1. intermediate in the gas-phase protonolysis reaction Pt(CH2CHCH2)2 + HI → Pt(CH2CHCH2)I + CH3CHCH2, singlet, whose only reacting bonds are the old Pt-C and the new Pt-I: ωB97X-D3(BJ) entropy minus the summed entropies of the isolated reactants, all at 1 bar and 298 K -140.8 J/(mol K), length of the extra platinum-hydrogen bond connecting the two reaction partners 1.56 Å, Mayer bond order of the additional Pt–H bond between the two reactants 0.81, Hirshfeld charge of the first reactant fragment 0.36 e
2. product complex of the gas-phase protolysis InCp + CH3SH → In(CH3S) + CpH, singlet: ωB97X-D3(BJ) entropy minus the summed entropies of the isolated reactants, all at 1 bar and 298 K -122.2 J/(mol K), Hirshfeld charge of the first reactant fragment 0.23 e
3. post-reaction complex of the ligand exchange WH3Cl2 + SiH4 → WH4Cl + SiH3Cl in the gas phase, doublet: ωB97X-D3(BJ) entropy minus the summed entropies of the isolated reactants, all at 1 bar and 298 K -149.9 J/(mol K), length of the extra tungsten-silicon bond connecting the two reaction partners 2.61 Å, Mayer bond order of the additional W–Si bond between the two reactants 0.59, length of the extra tungsten-hydrogen bond connecting the two reaction partners 1.74 Å, Mayer bond order of the additional W–H bond between the two reactants 0.57, hydrogen–silicon interatomic distance (shorter additional reactant–reactant bond) 1.85 Å
4. post-reaction complex of the ligand exchange TaH2(CH3)Cl2 + SiH4 → TaH3Cl2 + SiH3CH3 in the gas phase, singlet: ωB97X-D3(BJ) entropy minus the summed entropies of the isolated reactants, all at 1 bar and 298 K -153.2 J/(mol K), length of the extra tantalum-silicon bond connecting the two reaction partners 2.64 Å, Mayer bond order of the additional Ta–Si bond between the two reactants 0.49, length of the extra tantalum-hydrogen bond connecting the two reaction partners 2.04 Å, Mayer bond order of the additional Ta–H bond between the two reactants 0.25, Hirshfeld charge of the first reactant fragment -0.16 e